According to r2SCAN+rVV10 with HSE06 band edges, P-4m2 AlGaAs2(100) [zincblende (110)] on P-3m1 BaMg2Bi2(10-11) has a valence band offset ΔEv (positive if lower in the substrate) of -0.94 eV and a conduction band offset ΔEc (positive if lower in the substrate) of 0.24 eV.
At the r2SCAN meta-GGA level, a Co₃W electrode on amorphous HfO₂ (remark: a learned potential made the glass; this method failed a lab check: effective work function on HfO₂) shows an eWF of 4.146 eV.
According to r2SCAN+rVV10 with HSE06 band edges, Pm-3m PbTiO3(110) on Pnma LaGaO3(100) has a valence band offset ΔEv (positive if lower in the substrate) of 0.92 eV and a conduction band offset ΔEc (positive if lower in the substrate) of -1.88 eV.
According to r2SCAN+rVV10, cubic AcH₂ (110)/zinc-blende AlSb (110) has a shortest interatomic distance across the interface of 2.99 angstrom and an interface dipole barrier of -2.22 eV.
According to r2SCAN meta-GGA, Rh3Se8 on ZnO(10-10) has a specific interfacial energy of 1.14 J m⁻².
At the r2SCAN+rVV10 level, tetragonal CoGa₃ (100)/orthorhombic MgTe₂O₅ (110) (remark: this method failed a lab check: work of separation) shows a work of separation (WoS) of 1.00 J m⁻².
At the r2SCAN meta-GGA level, the ZnTe (001)–Li interface shows a specific interfacial energy of -3.26 J m⁻².
At the r2SCAN with hybrid band edges level, amorphous Ta₀.₇Al₀.₃O₂.₂ on top of GaN (remark: a learned potential made the glass; this method failed a lab check: barrier for electrons) shows a ΔEc (insulator relative to the semiconductor) of 1.658 eV.
At the HSE06 + spin-orbit coupling level, the interface of InAs with GaAs₀.₁₈₇₅Sb₀.₈₁₂₅, (001) orientation, at the in-plane lattice constant of InAs shows a conduction band offset ΔEc (positive if lower in the first layer) of 0.649 eV, a valence band offset ΔEv (positive if lower in the second layer) of -0.527 eV, a computed band gap of the first layer of 0.300 eV and a computed band gap of the second layer of 0.422 eV.
According to r2SCAN with HSE06 band edges, a crystalline Mo₃TaN₄ electrode on amorphous HfO₂, with 4.5 O/nm² at the interface (remark: a learned potential made the glass; doubtful) has a φBp of 3.161 eV.
According to r2SCAN with hybrid band edges, amorphous Zr₀.₈La₀.₂O₁.₆₃N₀.₁₈ on top of GaN (remark: a learned potential made the glass) has a ΔEv (hole barrier) of 0.318 eV.
At the r2SCAN with HSE06 band edges level, a crystalline Zr electrode on amorphous ZrO₂, with 4.5 O/nm² at the interface (remark: a learned potential made the glass; doubtful) shows a φBp of 4.287 eV.
According to HSE06 + spin-orbit coupling, the interface of Al₀.₇₅Ga₀.₂₅N with Al₀.₄₃₇₅Ga₀.₅₆₂₅N, (0001) orientation, at the in-plane lattice constant of AlN (remark: this method failed a lab check: barrier for holes) has a valence band offset ΔEv (positive if lower in the second layer) of -0.341 eV.
According to r2SCAN+rVV10, orthorhombic ScAlN₂ (010) [wurtzite (10-10)]/tetragonal Zr₃GeO₈ (001) has a work of separation (WoS) of 2.07 J m⁻², a shortest interatomic distance across the interface of 2.05 angstrom and an interface dipole barrier of -2.06 eV.
At the r2SCAN+rVV10 level, cubic GaN (110)/perovskite YScO₃ (100) shows a work of separation (WoS) of 2.17 J m⁻², a shortest interatomic distance across the interface of 1.85 angstrom and an interface dipole barrier of 1.08 eV.
According to a dielectric-dependent hybrid + spin-orbit coupling, the interface of KNbO₃ with AgTa₀.₇₅Nb₀.₂₅O₃, (001) orientation, at the in-plane lattice constant of YScO₃ (remark: this method failed a lab check: barrier for electrons) has a conduction band offset ΔEc (positive if lower in the first layer) of 0.480 eV.